First-principles data

At the rMS-RPBEl level, a S-for-Se substitution in beryllium selenide (P-3m1, trigonal) (1 in 18) (remark: doubtful: it includes the strain energy of another functional's geometry) shows a substitution energy of -0.42 eV.

At the PBEsol level, a C-for-N substitution (site 1 of 3) in Al5InN3P3 (P3m1, trigonal) (1 in 12) (remark: doubtful) shows a substitution energy of 1.82 eV.

At the PET-OMAD-S (machine-learned potential) level, an Au-for-Sb substitution in SnSb2Te4 (R-3m, rhombohedral) (1 in 8) (remark: doubtful: it includes the strain energy of another functional's geometry) shows a substitution energy of 0.55 eV.

At the r²SCAN level, Ru substituting for Ag in AgNCO (P21/m) (1 in 8) (remark: doubtful: it includes the strain energy of another functional's geometry) shows a substitution energy of 2.46 eV.